DFT (r2SCAN) gives one impact of a neutral 25 eV Ar atom on α-cristobalite SiO2(101) with 2.4 –O–Si(CH₃)₃ and 2.4 OH per nm² (incident along the normal, on a line that passes 1.79 Å from H 0.4 Å above the top and 1.19 Å from H 0.1 Å below the top, slab at 0 K, at the moment of the greatest force on the projectile) (remark: not checked against measurements; one trajectory, not a mean) a potential energy (relative to the slab at rest and the projectile far away) of 13.89 eV. r2SCAN+rVV10 on r2SCAN geometries gives one impact of a neutral 75 eV Ar atom on Si(100)-(2×1):Cl with one Cl per dimer Si atom (normal incidence, aimed 0.1 Å from the highest atom (Cl), path passing 0.10 Å from Cl 1.9 Å above the top and 0.67 Å from Si at the top, slab at 0 K, at peak force on the projectile) (remark: not checked against measurements; one trajectory, not a mean) a potential energy (relative to the slab at rest and the projectile far away) of 38.54 eV. PBEsol on r2SCAN geometries predicts that one impact of a neutral 35 eV Ar atom on bare Si0.5Ge0.5(100), with buckled dimers (p(2×2)) (incident along the normal, on a line that passes 0.80 Å from Ge at the top and 1.81 Å from Ge 1.5 Å below the top, slab at 0 K, at the moment of the greatest force on the projectile) (remark: not checked against measurements; one trajectory, not a mean) has a potential energy (relative to the slab at rest and the projectile far away) of 14.93 eV. PBEsol on r2SCAN geometries gives one impact of a neutral 50 eV Ar atom on molybdenum (110) with 0.5 monolayer of adsorbed oxygen in threefold hollow sites, forming a (2×1) superstructure (incident along the surface normal, on a trajectory passing 0.72 Å from the O atom 1.1 Å above the top and 0.97 Å from the Mo atom 0.1 Å below the top, substrate at 0 K, at the moment of maximum force on the projectile) (remark: not checked against measurements; one trajectory, not a mean) a potential energy (relative to the slab at rest and the projectile far away) of 30.85 eV. PBEsol on r2SCAN geometries gives one impact of a neutral 25 eV Ar atom on hydroxylated monoclinic HfO2(-111) with 2.3 terminal OH and 2.3 bridging OH per nm², after 4.6 exchanges per nm² of OH for F (normal incidence, impact parameter 1.81 Å to O (0.2 Å below the top) and 0.91 Å to another O (1.0 Å below the top), slab at 0 K, at the instant of peak force on the projectile) (remark: not checked against measurements; one trajectory, not a mean) a potential energy (relative to the slab at rest and the projectile far away) of 13.76 eV. RPBE on r2SCAN geometries gives one impact of a neutral 50 eV Ar atom on rearranged form of bare β-Si3N4(0001) (incident along the normal, on a line that passes 1.78 Å from N 0.8 Å below the top and 0.46 Å from Si 1.9 Å below the top, slab at 0 K, at the moment of the greatest force on the projectile) (remark: not checked against measurements; one trajectory, not a mean) a potential energy (relative to the slab at rest and the projectile far away) of 25.00 eV. RPBE on r2SCAN geometries gives one impact of a neutral 25 eV Ar atom on tungsten (110) after deposition of 14.2 F per nm² onto the bare surface (incident along the normal, on a line that passes 1.68 Å from F 1.6 Å above the top and 1.37 Å from F 1.3 Å above the top, slab at 0 K, at the moment of the greatest force on the projectile) (remark: not checked against measurements; one trajectory, not a mean) a potential energy (relative to the slab at rest and the projectile far away) of 16.10 eV. PBEsol on r2SCAN geometries predicts that one impact of a neutral 25 eV H atom on bare amorphous InGaZnO4 (incident along the normal, on a line that passes 0.86 Å from O 2.0 Å below the top and 1.02 Å from Zn 2.0 Å below the top, slab at 0 K, at the moment of the greatest force on the projectile) (remark: not checked against measurements; one trajectory, not a mean; a learned potential made the glass) has a potential energy (relative to the slab at rest and the projectile far away) of 3.21 eV.